Computed values

Within ωB97M-V//ωB97X-D3(BJ), the encounter complex of CoH(PF3)3 and CH3CH2I en route to the oxidative-addition product CoH(C2H5)I(PF3)3 in the gas phase (multiplicity: singlet) (remark: not checked against measurements) is found to have a H(298 K) − ΣH(free reactants, 298 K) of -102.1 kJ/mol.
Within optB86b-vdW on r2SCAN geometries, Mo dissolved in niobium trialuminide (NbAl3) (space group I4/mmm) (element-rich limits at μ_i = μ_i(pure element) or where a vacancy formation energy reaches zero, other compounds neglected) (remark: the same calculation in r2SCAN missed its lab check; this route is in doubt) is found to have a Nb-rich equilibrium activation enthalpy of diffusion via V_Al, with its most stable site as the zero of energy of 3.25 eV and an activation energy for Al-vacancy-mediated diffusion at equilibrium under Al-rich conditions, referenced to the most stable site of 6.05 eV.
Within optB88-vdW//rev-vdW-DF2, C2H6_ad → 2 CH3_ad on Pt(111) (remark: the same calculation in rev-vdW-DF2 missed its lab check) is found to have an activation barrier relative to the adsorbed reactant of 2.36 eV and an E_TS relative to the gas-phase reactant of 2.01 eV.
Within HSE06 on r2SCAN geometries, Nb_Ti-doped cubic SrTiO3 (Pm-3m) at 6.25% Ti-site occupancy (1.0×10^21 cm^-3) (periodic neutral impurities, r2SCAN lattice of the undoped host, spin-orbit coupling neglected) (remark: not checked against measurements) is found to have a theoretical E_C − E_V of the undoped host of 3.306 eV.
layered hexagonal GaN alloyed with Ca and Nb (16.7% and 8.33% of the cation sublattice, respectively), flat layers imposed (fully relaxed, single Ga36Ca8Nb4N48 SQS) was studied in r2SCAN+rVV10, where its effective coordination number (ECN) of Ga equals 3.8, its mean bond length of gallium atoms equals 1.982 angstrom, its effective coordination number (ECN) of Ca equals 4.8, its mean bond length of calcium atoms equals 2.278 angstrom, its effective coordination number (ECN) of Nb equals 4.0 and its mean bond length of niobium atoms equals 1.997 angstrom.
Within r2SCAN+rVV10//rev-vdW-DF2, the reaction Al(CH3)Cl* → AlCl* + CH3* on Al-terminated NiAl(100) (remark: this method puts whole depositions too far uphill) is found to have a reaction energy with each species adsorbed separately of -0.50 eV.
Within RPA@PBEsol on r2SCAN+rVV10 geometries, the SnSSe-on-SnSe2 bilayer with the SnSSe layer ordered Se-Sn-S upward, in the intermediate stacking midway between AbC AbC and AbC BcA (atomic planes listed from the bottom, A/B/C for anions, layers strained to share one in-plane unit cell) (remark: not checked against measurements; sensitive to the layer spacing, which this method didn't relax) is found to have an E − E(AbC AbC) of 15.58 meV per unit cell.
Within ωB97X-D3(BJ), the reactant complex of the gas-phase abstraction Cu(iPr-amd) + O → Cu(CH3CH(CH2)NC(CH3)NCH(CH3)CH3) + OH (triplet; iPr-amd: N,N'-diisopropylacetamidinate) is found to have a length of the C–H bond that is cleaved in the reaction of 1.10 angstrom, a Mayer bond order (MBO) of the C–H bond cleaved during the reaction of 0.96, an O–H distance (bond formed in the reaction) of 3.51 angstrom and a Mayer bond order of the O–H bond formed in the reaction of 0.00.
the reaction Al(EtCp)Cl2* → AlCl2* + (EtCp)* on Al/Co-terminated CoAl(110) was studied in harmonic transition-state theory on RPBE//rev-vdW-DF2 (remark: an adsorbate's ring lies on the surface, and has nearly left its metal; the program warned about an electronic state), where its log10(k_1/s⁻¹), forward step, T = 200 °C equals 10.2, its log10(k_1/s⁻¹), forward step, T = 300 °C equals 10.8 and its log10(k_1/s⁻¹), forward step, T = 400 °C equals 11.2.
Within r2SCAN on r2SCAN+rVV10 geometries, intact adsorbed PH3 on bare In0.5Ga0.5As(110) (coverage 0.69 per nm²) (remark: the alloy is an ordered stand-in) is found to have an adsorbate-induced vacuum level shift relative to the adsorbate-free surface of -0.49 eV.
Within rev-vdW-DF2, subsurface fluorine occupying an interstitial position in Si-terminated TaSi2(10-12) (F coverage 9.8 atoms/nm² (10 per cell), most weakly bound atom at its most stable subsurface site within 2.15 Å of the surface, the rest staying adsorbed) (remark: the layer reconstructs the surface, and other reconstructions may be lower; metastable, as a structure with a displaced host atom lies over 1 eV lower) is found to have a wavenumber ν̃ of the lowest of three localised fluorine vibrations in a static lattice of 273 cm⁻¹, a vibrational wavenumber of F in the frozen host (intermediate mode of three) of 292 cm⁻¹ and a F local vibrational mode (LVM) frequency, highest of three, host frozen of 389 cm⁻¹.
Within G0W0@ωB97X-D3(BJ)//ωB97X-D3(BJ), gaseous Ni(EtCp)(OH) (name: (ethylcyclopentadienyl)(hydroxo)nickel) (remark: not checked against measurements) is found to have a binding energy of occupied level 1 counted down from the HOMO, degenerate levels counted once of 8.1 eV, a binding energy of occupied level 2 counted down from the HOMO, degenerate levels counted once of 8.3 eV, a binding energy of occupied level 3 counted down from the HOMO, degenerate levels counted once of 9.1 eV, a binding energy of occupied level 4 counted down from the HOMO, degenerate levels counted once of 9.3 eV, a binding energy of occupied level 5 counted down from the HOMO, degenerate levels counted once of 9.7 eV and a binding energy of occupied level 6 counted down from the HOMO, degenerate levels counted once of 9.9 eV.
Within harmonic transition-state theory on RPBE//rev-vdW-DF2, the reaction Ir(cod)(Cp)* → Ir(cyclo[CCH2CH2CHCHCH2CH2CH])(Cp)* + H* on Ir(111) precovered with 1.2 (Cp) per nm² (1.61 nm² cell, cod: 1,5-cyclooctadiene) (remark: may be too fast, as any rise to the separated fragments isn't counted; the reactant is unbound in this method, so this means little) is found to have a log10(k_1/s⁻¹), forward step, T = 200 °C of 3.6, a log10(k_1/s⁻¹), forward step, T = 300 °C of 5.2 and a log10(k_1/s⁻¹), forward step, T = 400 °C of 6.4.
The etch step CH3Cl(g) → CH3 (on 1 O) + Cl (on 1 Al) (CH3Cl breaking its C-Cl bond) on clean (1-102) face of α-phase Al2O3 (1.22 nm² surface cell) was studied in r2SCAN+rVV10, where its HOMO level of the slab before the etch step (E_vac = 0) equals -6.57 eV, its lowest unoccupied level of the slab relative to the vacuum level before reaction equals -1.81 eV and its difference in outward supercell dipole between the transition state and the starting surface (TS minus surface) equals -0.02 e Å.
The etch step (*Ge)GeH3 + *Ge-H → *Ge + *Ge + GeH4(g) (GeH4 leaving, with a neighbour's H; once the site has reacted with 2 H2) on Ge(111), with one H on each top Ge atom (1.25 nm² cell) was studied in rev-vdW-DF2//r2SCAN+rVV10 (remark: not checked against measurements; may include the relief of strain in an etched pit), where its ΔE_rxn to the adsorbed (pre-desorption) products equals 0.37 eV.
Within ωB97M-V//r2SCAN+rVV10, the etch step (*C)CH3 + H(g) → *C• + CH4(g) (H• breaking the last C-C back bond; once the site has reacted with 2 H2) on diamond(100)-(2×1):H, one H on each dimer atom (1.01 nm² surface cell) (remark: r2SCAN+rVV10 missed its lab check on barriers; semilocal DFT tends to lower or remove radicals' barriers) is found to have an activation barrier relative to the adsorbed state of 0.69 eV, a ΔE_TS (relative to the separated reactants) of 0.73 eV, an activation energy of the reverse reaction, measured from the adsorbed products of 4.57 eV and an overall barrier including desorption (largest rise from any state to a later one) of 0.73 eV.
Within ωB97M-V//ωB97X-D3(BJ), the homogeneous gas-phase protolytic reaction between CuCl and HBr producing CuBr and HCl (remark: this method missed its lab check on transition metals' reaction enthalpies) is found to have an enthalpy of reaction at 298 K of -23.8 kJ/mol, a Δ_rG(100 °C, 1 bar) of -23.6 kJ/mol, a Δ_rG(200 °C, 1 bar) of -23.5 kJ/mol, a Δ_rG(300 °C, 1 bar) of -23.5 kJ/mol and a Δ_rG(400 °C, 1 bar) of -23.4 kJ/mol.
I trapped at a vacancy of Al in TiAl3 (space group I4/mmm) (the lowest of the inequivalent Al sites) was studied in RPBE on rescaled r2SCAN geometries (remark: not checked against measurements; the lowest interstitial has a host atom off its site, which may take a high barrier to reach; a lower, broken-up form of the interstitial isn't counted; includes the vacancy's move to another kind of site), where its log10 of the vacancy-to-host-atom ratio at which half of the iodine is trapped at 100 °C equals -68.0, its log10 of the vacancy-to-host-atom ratio at which half of the iodine is trapped at 400 °C equals -37.8 and its log10 of the vacancy-to-host-atom ratio at which half of the iodine is trapped at 800 °C equals -23.8.
Within LAK on r2SCAN geometries, an O atom (bonded to 3 Ga; to 3 Ga and 1 Zn without the defect; 2.41 Å from the defect) at interstitial H (charge +1; as a hydroxyl; nearest metals Ga at 2.4 Å, Ga at 2.4 Å, Zn at 2.4 Å, Ga at 2.8 Å and Zn at 3.1 Å) in amorphous phase of In-Ga-Zn-O with 1:4:1 cation stoichiometry (remark: such values missed their lab check; a learned potential made the glass) is found to have a ¹⁷O quadrupole coupling constant (C_Q) of 3.81 MHz.
An In atom (bonded to 6 O; 3.39 Å from the defect) at interstitial H (charge -1; as H on metal; nearest metals Ga at 1.6 Å, Zn at 1.8 Å, Ga at 2.9 Å, Ga at 3.2 Å and In at 3.4 Å) in amorphous phase of In-Ga-Zn-O with 3:2:1 cation stoichiometry was studied in r2SCAN (remark: not checked against measurements; a learned potential made the glass; usually not the lowest form at this charge; without the cell's charged background, about 0.2 eV higher per unit of positive charge; with the core hole its sign may differ), where its ΔE_B(In 1s, initial state) with respect to the pristine-film In average equals 0.01 eV and its defect-induced initial-state shift in the In 1s binding energy of the same atom equals -0.09 eV.
Within transition-state theory on rev-vdW-DF2, a single Si adatom on 4H-SiC(0001), with one H on each top Si atom (remark: the same calculation in r2SCAN+rVV10 missed its lab check on barriers; the adatom is metastable, as it's lower once it enters or rearranges the surface; it has partly or wholly broken a bond of the surface; the prefactor is assumed, and may be tenfold off) is found to have an adatom hop rate per path along the easy diffusion direction at 25 °C of 3.5e-08 s⁻¹, an adatom hop rate per path along the easy diffusion direction at 100 °C of 0.00051 s⁻¹, an adatom hop rate per path along the easy diffusion direction at 250 °C of 31 s⁻¹ and an adatom hop rate per path along the easy diffusion direction at 400 °C of 15000 s⁻¹.
Within r2SCAN ΔSCF, an O atom (of a hydroxyl; neighbours Zn at 1.89 Å (which has 4 O), Zn at 1.94 Å (4 O), Zn at 2.05 Å (4 O); H at 1.060 Å; 1.06 Å from the defect) at interstitial H (charge +1; as a hydroxyl; nearest metals Zn at 2.4 Å, Zn at 2.4 Å, Zn at 2.5 Å, Zn at 2.6 Å and In at 2.6 Å) in amorphous In-Zn oxide (In:Zn = 1:2) (remark: a learned potential made the glass; without the cell's charged background, about 0.2 eV higher per unit of positive charge) is found to have an O 1s core-level shift (CLS) from the mean O binding energy in the pristine film of 1.81 eV.
Within ωB97M-V//r2SCAN+rVV10, aniline adsorbed on bare tetragonal SrTiO3(001), SrO-ended (molecular adsorption, coverage 0.83 nm⁻²) (remark: the real surface's reconstruction is left out) is found to have an electronic adsorption energy ΔE_ads, exothermic negative of -0.94 eV.
Within PBEsol, a 5-atom Pt cluster on θ-TaN(0001), with a full layer of NH in the places of the next N (unreacted with the surface) (remark: the same calculation in r2SCAN+rVV10 missed its lab check; a lower flat form between the capping groups may have been missed; a larger cell may hold a lower, longer shape; rests on an intact structure that is metastable against reacting with the surface; an idealized termination) is found to have a heaped or upright form energy, taken relative to the flat-lying form of -1.76 eV.
A neutral Al atom on Si's site in clean silicon (001) 2×1 surface under an equibiaxial in-plane strain of −3.0% (2.22 nm² surface cell) was studied in rev-vdW-DF2//r2SCAN+rVV10 (remark: r2SCAN+rVV10 missed its lab check; includes a rearrangement of the surface; may include the trapping of the dopant's carrier), where its energy of the atom in the second layer relative to the ninth layer equals -0.45 eV, its E(layer 3, under a dimer row) − E(layer 9) equals -0.55 eV and its E(layer 4, under a dimer row) − E(layer 9) equals -0.06 eV.
Within rev-vdW-DF2, the elementary step CHC(O)CHC(O)O* + O* → CC(O)CHC(O)O* + OH* on Rh(100) (remark: this method missed its lab check) is found to have an activation barrier with respect to the separately adsorbed reactants of 1.07 eV.
Within r2SCAN+rVV10//rev-vdW-DF2, the reaction SiH3CH3* → SiH2CH3* + H* on Si-terminated NbSi2(10-12) precovered with 7.8 CH3 per nm² (1.53 nm² cell) (remark: not checked against measurements; the surface itself rearranges; the layer rearranges into a higher form than its reference, and a lower one may exist; an adsorbed state may be short-lived; may include a further rebuilding of the surface) is found to have a reaction energy with each species adsorbed separately of -0.22 eV.
Within r2SCAN on r2SCAN+rVV10 geometries, a Ga atom (bonded to 3 C, and to O of the surface) of intact adsorbed GaEt3 on pristine (001) facet of m-HfO2 (surface coverage 0.95 nm⁻²) (remark: the surface is metastable, as it has a lower form) is found to have a net Bader charge of the gallium atom in the ground state of 1.33 e, a final-state partial charge on Ga from Bader analysis, including the charge of the core hole of 1.60 e and a ΔN_Bader of the adsorbate (core-hole state minus ground state, overestimates charge transfer) of 0.21.
A nitrogen-for-oxygen substitution in cubic yttria (space group Ia-3) (spin state with total moment 1 μB for defect charge 0 and 0 μB for defect charge -1) was studied in r2SCAN (remark: this method missed its lab check), where its acceptor ionization energy (0/1-) equals 1.71 eV and its (0/1-) defect level below the bottom of the conduction band equals 2.96 eV.
the reaction 4.362 W(s) + N2O(g) → 0.02128 W17O47(s) + 2 W2N(s) was studied in rev-vdW-DF2 (remark: not checked against measurements), where its ZPE-uncorrected reaction energy (electronic energies only) equals -4.98 eV, its ΔG at 200 °C with each gas at 1 bar equals -4.14 eV, its ΔG at 300 °C with each gas at 1 bar equals -3.96 eV and its ΔG at 400 °C with each gas at 1 bar equals -3.78 eV.
Within HSE06, P on Si's site in ZrSiO4 (space group I41/amd) (charge -2, spin 1/2, about C1 symmetry, nucleus: P with 3 O at 1.65 to 1.83 Å and 1 Si at 2.45 Å, part of the defect and with the most spin) (remark: this charge is never the stable one; the isotropic part lacks core polarization) is found to have an isotropic ³¹P hyperfine coupling constant of 1804 MHz and a dipolar ³¹P hyperfine coupling T (A∥ = A_iso + 2T) of 184 MHz.
Within ωB97M-V/SMD//B3LYP-D4 with 12 explicit outer waters, [Co(NO3)2(H2O)4]⁺ dissolved in water (octahedral, singlet, ligand bound by 2 O; ligand, in any protonation state: nitrate) is found to have a total charge on the outer waters from IAO population analysis of 0.54 e.